initially bare α-Al2O3(0001), after replacing 10.2 O per nm² by S, reaction O(surface) + H2S(g) → S(surface) + H2O(g), 1.37 nm² supercell | RPBE//r2SCAN+rVV10 (remark: not checked against measurements; a rebuilt layer, which a real surface needn't reach) | mean differential reaction energy over the range from zero to this coverage 0.54 eV | average ΔE of reaction over the coverage range from 7.3 per nm² to the present coverage 1.10 eV
H-terminated Ge(111) (one H per top Ge) with 2.4 O per nm² adsorbed, reaction 1/2 O2(g) → O(surface), 1.25 nm² supercell | rev-vdW-DF2//r2SCAN+rVV10 (remark: r2SCAN+rVV10 missed its lab check on metals) | mean differential reaction energy over the range from zero to this coverage -2.54 eV | average ΔE of reaction over the coverage range from 1.6 per nm² to the present coverage -2.57 eV
initially bare hexagonal La₂O₃(0001) after adsorption of 3.3 HCl per nm², reaction HCl(g) → HCl(surface, split or whole), 1.20 nm² supercell | RPBE//r2SCAN+rVV10 (remark: not checked against measurements; a rebuilt layer, which a real surface needn't reach) | mean differential reaction energy over the range from zero to this coverage -1.42 eV | average ΔE of reaction over the coverage range from 1.7 per nm² to the present coverage -1.54 eV
initially bare Ag(111), after adsorbing 4.6 F per nm², reaction F(g) → F(surface), 0.86 nm² cell | r2SCAN+rVV10 (remark: this method missed its lab check) | mean differential reaction energy over the range from zero to this coverage -3.74 eV
hydroxylated, reconstructed SrO-terminated (001) surface of tetragonal SrTiO₃, with OH bridging two Sr and lattice OH, after replacing 5.0 OH per nm² by Cl, reaction OH(surface) + 1/2 Cl2(g) → Cl(surface) + 1/2 O2(g) + 1/2 H2(g), 1.21 nm² supercell | RPBE//r2SCAN+rVV10 (remark: not checked against measurements; a rebuilt layer, which a real surface needn't reach) | mean differential reaction energy over the range from zero to this coverage 0.60 eV
initially unpassivated aluminum (100) surface with bromine adsorbed to an areal density of 6.3 atoms/nm², reaction Br(g) → Br(surface), 1.27 nm² supercell | rev-vdW-DF2//r2SCAN+rVV10 (remark: r2SCAN+rVV10 missed its lab check; a rebuilt layer, which a real surface needn't reach) | mean differential reaction energy over the range from zero to this coverage -3.14 eV
initially unpassivated rhodium (100) surface with hydrogen adsorbed to an areal density of 13.9 atoms/nm², reaction 1/2 H2(g) → H(surface), 1.15 nm² supercell | RPBE//r2SCAN+rVV10 (remark: r2SCAN+rVV10 missed its lab check; r2SCAN+rVV10's magnetism here may be an artefact) | mean differential reaction energy over the range from zero to this coverage -0.32 eV | average ΔE of reaction over the coverage range from 10.5 per nm² to the present coverage -0.27 eV
initially bare bixbyite Y₂O₃(111) after replacing 0.5 O per nm² with S, reaction O(surface) + H2S(g) → S(surface) + H2O(g), 1.94 nm² supercell | rev-vdW-DF2//r2SCAN+rVV10 (remark: not checked against measurements) | mean differential reaction energy over the range from zero to this coverage -0.20 eV